Computed values

1. amorphous oxide with a metal composition of In:Ga:Zn = 3:1:1, O atom (neighbours Zn at 1.98 Å (which has 5 O), Zn at 2.05 Å (5 O), In at 2.08 Å (5 O), In at 2.46 Å (6 O)), no defects, quench #1: r²SCAN (remark: not checked against measurements; a learned potential made the glass) initial-state O 1s binding energy relative to the average for oxygen in the defect-free film -0.14 eV
2. a-InGaO (In:Ga = 1:2), O atom (bonded to 1 In and 2 Ga at 1.81 to 2.15 Å), no defects, quench #1: r²SCAN (remark: such values missed their lab check; a learned potential made the glass) electric quadrupole coupling constant C_Q of the O-17 nucleus 5.39 MHz, quadrupolar asymmetry 0.64
3. amorphous In-Ga oxide (In:Ga = 3:1), O atom (neighbours In at 1.99 Å (which has 5 O), In at 2.06 Å (5 O), In at 2.17 Å (6 O)), defect-free, quenched sample 4, 1 eV broadening, energy scale calibrated to ZnO's measured peak: r2SCAN with half a core hole (remark: not checked against measurements; a learned potential made the glass) O K-edge absorption cross section at the 1st of 2 peaks 1.05 Mb, cross section at the 2nd of 2 maxima in the O K-edge NEXAFS 0.96 Mb
4. Ir [Fm-3m], B step (close-packed, with a triangular microfacet) on the (111) surface, unreconstructed, one layer high, from the vicinal (775) surface with terraces 14.9 Å wide: LDA on rescaled PBEsol geometries (remark: the same calculation in r2SCAN+rVV10 missed its lab check) E_step per period along the step 673 meV, E_step per unit length 248.7 meV/Å